Simulation summary

When a neutral Sn antisite on the Pb site (site 1 of 2) in Pb2SnTiO6 in No. 160 (supercell size: 30 atoms, reference: pure elements) is calculated with revPBE, the formation energy is 0.41 eV.
We ran DFT-PBE on the beta-Sn3N4 (0001) surface (3.5 Å thick film) and found that its electron affinity χ is 4.89 eV.
When Mg5Cd2Se7 in No. 71 is calculated with PET-OMat-S (machine-learned potential), the cell volume per atom is 21.8 Å³/atom.
We ran DFT-PBEsol on a neutral Ga vacancy in In2GaAlN4 in I-4 (32-atom cell) and found that its average outward movement of the atoms coordinating the defect site is 0.237 Å and its maximum host-atom displacement Δr_max is 0.237 Å.
When the TiMoCS (11-20) surface in No. 187 (4.8 Å thick film) is calculated with DFT-PBE, the work function is 4.45 eV.
When the (110) surface of cubic BAs in F-43m (15.3 Å film) is calculated with DFT-HSE06, the theoretical lowest direct bandgap is 2.230 eV. When bulk BAs (F-43m) is measured, the smallest direct gap is 4.12 eV (298 K, ellipsometry).
We ran PW91 on a substitutional Au impurity at the Cd site in CaCdGeP2 in No. 186 (substitution level 1/6) (remark: doubtful: it includes the strain energy of another functional's geometry) and found that its ΔE_sub is 0.39 eV.
We ran DFT-PBEsol on the LiZnSb (11-20) surface in No. 186 (8.7 Å thick film) and found that its theoretical energy gap is 0.64 eV.
We ran DFT-r2SCAN on the rhombohedral In2O3 (0001) surface (9.7 Å thick film) and found that its electron affinity χ is 4.62 eV. In experiments on In2O3 (Ia-3), the electron affinity is 4.5 eV.
When β-LiAl is calculated with DFT-PBEsol, the D(E) averaged from about 0.4 eV below to about 0.4 eV above EF is 0.167 states/eV per atom.
We ran LAK on a neutral Ag antisite on the Ni site in NiAg2Al3 in No. 123 (cell size N_atoms = 24) and found that its D(E) averaged from about 0.4 eV below to about 0.4 eV above EF is 0.262 states/eV per atom.
We ran DFT-PBEsol on a neutral Se vacancy in hexagonal NiSe in P63/mmc (32-atom cell) and found that its D(E) averaged from about 0.4 eV below to about 0.4 eV above EF is 0.723 states/eV per atom.